Simulation summary

With PBEsol, we obtain for GaAl2Sb3 (P3m1) a mean atomic volume of 29.1 A^3/atom. Calculations on Y3C (R-3c) with vdW-DF-cx yield a mean atomic volume of 24.0 A^3/atom. With PBEsol, we obtain for BAlAs2 (#25) (+1.5% biaxial strain in the (001) plane) a mean atomic volume of 18.1 A^3/atom. Calculations on ordered Ga0.25Al0.75Sb (#156) with r²SCAN+D3(BJ) yield a theoretical smallest valence-to-conduction band gap at the same k-point of 0.820 eV. Calculations on RbKZn2As2 (P-3m1) with revTPSS yield a directional harmonic mean hole mass ⟨1/mh*⟩⁻¹ of 0.099 m_e. Calculations on Ca2AgPtIn4 (#38) with PBEsol yield a formation enthalpy of -0.55 eV atom⁻¹. Calculations on Co6In2CN (#225) with PBEsol yield a formation enthalpy of -0.09 eV atom⁻¹. With HSE06, we obtain for PoGa2S4 (#87) (+2.4% biaxial strain in the (001) plane) a theoretical smallest valence-to-conduction band gap at the same k-point of 2.780 eV. With HSEsol, we obtain for Sc2FePd (#123) a mean atomic volume of 15.8 A^3/atom. Calculations on TaNbCuNi (P4mm) with PET-OMat-S (machine-learned potential) yield a formation enthalpy of -0.04 eV atom⁻¹. With SevenNet-0 (machine-learned potential), we obtain for ordered Al0.5In0.5Ni (#194) a c44 of 37.33 GPa, a VRH Poisson's ratio of 0.358, a longitudinal wave speed cL in a polycrystal of 4.703 km/s, a polycrystalline transverse sound velocity of 2.214 km/s and an elastic Debye temperature θD of 303.3 K. Calculations on IrIn2 (#12) (+3% biaxial strain in the (001) plane) with HSE06 yield a near-Fermi-level density of states (DOS, window half-width ≈ 0.2 eV) of 0.367 states/eV per atom and a mean in-plane normal stress in the tension-positive convention of 3.611 GPa. Calculations on Hf4N (#65) with LDA yield a near-Fermi-level density of states (DOS, window half-width ≈ 0.2 eV) of 0.518 states/eV per atom. With PET-OMAD-S (machine-learned potential), we obtain for ordered Cs0.5K0.5CdAs (#99) a lowest zone-center optical phonon frequency (negative if imaginary) of 60.32 cm-1, a directionally averaged lattice thermal conductivity κL at 300 K of 1.287 W m-1 K-1, an in-plane (⊥ c) lattice thermal conductivity at 300 K of 1.712 W m-1 K-1, a lattice thermal conductivity in the c direction at 300 K of 0.437 W m-1 K-1 and an orientation-averaged phonon thermal conductivity at 300 K for isotopically pure material of 1.290 W m-1 K-1. Calculations on Mo2RhNi (#123) with rMS-RPBEl yield a near-Fermi-level density of states (DOS, window half-width ≈ 0.2 eV) of 0.828 states/eV per atom and a mean Fermi velocity ⟨vF⟩ of 3.456 10⁵ m/s. Calculations on Cu2AlGaTe4 (I-4) with r²SCAN+D3(BJ) yield a directional harmonic mean hole mass ⟨1/mh*⟩⁻¹ of 0.254 m_e, a frequency of the highest optical mode at Γ in the computed cell of 310.8 cm-1 and an excess enthalpy over a mechanical mixture of I-42d CuAlTe2 and I-42d CuGaTe2 of 0.802 meV per atom.